Relaxed structures from a DFT study of B on Al's site next to Mg on Al's site in AlN (P63mc)

They can include metastable forms, forms that only their symmetry keeps from distorting, and reference structures, such as a clean host or a free molecule. Many lattices were held, and may come from another functional. Learned potentials proposed many of the starting structures, and made any amorphous part.

A supercell with the defect (78 Al, 1 B, 1 Mg and 80 N atoms, charge -1), relaxed in r2SCAN:
160
Lattice="-12.4285 0 0 6.2142 -5.3817 9.9579 -1.5536 13.4542 0" pbc="T T T"
Al -12.429 1.794 0
Al -9.325 1.8 0.005
Al -10.877 4.497 0.011
Al -7.768 4.485 0.003
Al -4.659 4.485 0.001
Al -1.553 4.495 0.032
Al -9.331 7.171 0.016
Al -6.21 7.172 0.01
Al -3.1 7.174 0.013
Al -10.884 9.861 0.012
Al -1.547 9.862 0.01
Al -12.428 12.556 0
N -10.874 -0.9 1.899
N -7.772 -0.898 1.898
N -4.658 -0.895 1.897
N -1.551 -0.907 1.892
N -9.327 1.802 1.906
N -6.211 1.792 1.893
N -3.106 1.786 1.881
N 0 1.786 1.888
N -10.874 4.509 1.907
N -7.769 4.485 1.9
N -4.666 4.488 1.89
N -1.549 4.508 1.941
N -9.335 7.167 1.924
N -6.211 7.17 1.914
N -3.091 7.174 1.916
N 0.01 7.183 1.858
N -10.888 9.857 1.919
N -7.768 9.87 1.879
N -4.656 9.873 1.893
N -1.538 9.853 1.918
Al -10.879 0.895 2.496
Al -7.77 0.9 2.487
Al -4.657 0.9 2.494
Al -1.553 0.895 2.486
Al -9.33 3.603 2.5
Al -6.214 3.591 2.492
Al -3.115 3.585 2.506
Al 0.013 3.58 2.511
Al -10.916 6.301 2.533
Al -7.774 6.278 2.498
Al -4.645 6.275 2.499
Al -1.504 6.322 2.549
Al 0.005 8.926 2.534
Al -9.318 8.971 2.484
Al -6.215 8.974 2.478
Al -3.106 8.971 2.496
Al -1.549 11.65 2.492
Al -10.879 11.652 2.492
Al -7.768 11.658 2.481
Al -4.659 11.661 2.491
N -9.328 -1.83 4.392
N -6.218 -1.797 4.383
N -3.109 -1.792 4.39
N 0.015 -1.829 4.394
N -7.778 0.898 4.388
N -4.671 0.884 4.39
N -1.55 0.882 4.387
N 1.565 0.866 4.393
N -3.195 3.542 4.357
N 0.105 3.516 4.356
N -9.329 3.623 4.396
N -6.237 3.597 4.391
N -7.794 6.291 4.398
N -4.62 6.286 4.399
N -1.36 6.526 4.433
N -9.312 8.973 4.384
N -6.214 8.972 4.384
N -3.119 8.993 4.39
N 1.384 6.383 4.455
N 0.02 8.808 4.46
Al -7.777 -0.905 4.974
Al -4.666 -0.899 4.978
Al -1.545 -0.909 4.979
Al 1.56 -0.917 4.984
Al -9.335 1.812 4.974
Al -6.218 1.798 4.975
Al -3.11 1.802 4.973
Al 0.013 1.789 4.977
Al -7.778 4.495 4.984
Al -4.657 4.473 4.977
Mg -1.52 4.529 4.969
Al 1.511 4.516 4.981
Al -9.378 7.189 4.978
Al -6.206 7.175 4.974
Al -3.037 7.207 4.983
B -0.037 7.203 4.994
Al -1.536 9.814 4.981
Al 1.55 9.818 4.984
Al -7.767 9.864 4.977
Al -4.664 9.871 4.98
N -0.005 7.186 6.683
N -6.212 -3.585 6.88
N -3.11 -3.584 6.881
N -0.003 -3.59 6.876
N 3.115 -3.588 6.879
N -7.769 -0.898 6.873
N -4.664 -0.9 6.878
N -1.553 -0.901 6.881
N 1.558 -0.903 6.885
N -6.217 1.794 6.876
N -3.107 1.79 6.88
N 0.003 1.784 6.886
N 3.105 1.798 6.876
N -7.771 4.487 6.882
N -4.664 4.483 6.882
N 1.551 4.485 6.883
N -9.323 7.18 6.874
N -6.214 7.175 6.877
N -3.108 7.186 6.882
N -1.554 4.484 7.014
Al -1.535 6.284 7.422
Al 1.526 6.292 7.401
Al 0.001 8.948 7.408
Al -6.217 -1.79 7.475
Al -3.11 -1.791 7.471
Al 0.001 -1.799 7.466
Al 3.112 -1.797 7.472
Al -7.772 0.897 7.464
Al -4.658 0.899 7.462
Al -1.554 0.9 7.47
Al 1.554 0.897 7.471
Al -6.215 3.592 7.465
Al -3.101 3.591 7.479
Al -0.008 3.587 7.477
Al 3.101 3.594 7.469
Al -7.772 6.279 7.464
Al -4.653 6.275 7.463
Al -6.213 8.968 7.468
Al -3.11 8.971 7.47
Al 3.11 8.968 7.466
N 1.555 -4.494 9.327
N 1.539 6.289 9.327
N -4.66 -4.485 9.367
N -1.559 -4.477 9.371
N 4.664 -4.486 9.361
N -6.217 -1.788 9.378
N -3.111 -1.789 9.372
N 0.001 -1.795 9.366
N 3.114 -1.792 9.374
N -4.66 0.897 9.357
N -1.555 0.898 9.378
N 1.56 0.897 9.373
N 4.659 0.896 9.362
N -6.218 3.591 9.361
N -3.125 3.578 9.394
N 0.015 3.576 9.387
N 3.112 3.589 9.375
N -7.769 6.276 9.369
N -4.66 6.276 9.371
N -1.541 6.308 9.351
Al 0.006 -3.592 9.946
Al 3.106 -3.593 9.943
Al -6.213 1.796 9.943
Al -1.552 4.492 9.912
Al 1.554 4.493 9.946
Al -3.103 7.178 9.949
Al 3.099 7.172 9.943
Al 0.001 7.182 9.956
